First-principles data

reaction of adsorbed IrCl(CO)3 with adsorbed AlH2 to form adsorbed Ir(CO)3 and AlH2Cl on Ir(111); rev-vdW-DF2 (remark: this method missed its lab check; a bond is so stretched that an adsorbate may be little more than its pieces); E_act vs. separately adsorbed reactants 0.29 eV
the reaction CH3C(O)CHCHCHC* + O* → CH2C(O)CHCHCHC* + OH* on Rh(211); optB88-vdW//rev-vdW-DF2 (remark: the same calculation in rev-vdW-DF2 missed its lab check; the barrier may be too low, as DFT didn't follow the whole path); E_act vs. separately adsorbed reactants 1.34 eV
reaction between adsorbed cyclo[C(CH(CH2)(CH3))CHCC(CH3)(O)CHCH] and adsorbed O that yields adsorbed cyclo[C(CH(CH2)2)CHCC(CH3)(O)CHCH] and OH on Ru(10-15); RPBE//rev-vdW-DF2; E_act vs. separately adsorbed reactants 2.26 eV
reaction Mo(CH2CHCH2)Cp(CO)2* + H* → MoCp(CO)2* + CH3CHCH2* on Mo(110); optB88-vdW//rev-vdW-DF2 (remark: the same calculation in rev-vdW-DF2 missed its lab check; only an estimate, as no saddle converged); E_act vs. separately adsorbed reactants 1.60 eV